First-principles data

| Formula | System | Theory | Remark | Rice-Wang change in the work of separation per solute atom (negative if embrittling) (solute at its most stable site on either fracture surface) [eV] |
|---|---|---|---|---|
| Bi at the Σ3 (111)[1-10] symmetric tilt grain boundary in fcc Cu | one solute atom per 0.66 nm² | DFT-PBEsol | only its sign in r2SCAN was checked against measurements | -2.65 |